[r2SCAN+rVV10] (001)-oriented Ruddlesden–Popper potassium tetrafluoronickelate surface, 19.4 Å film (remark: not the ground state): maximum local spin moment = 1.726 μ_B
[r2SCAN+rVV10] rhombohedral Mg2FeTaO6 (R3, #146) (remark: not the ground state): maximum local spin moment = 3.996 μ_B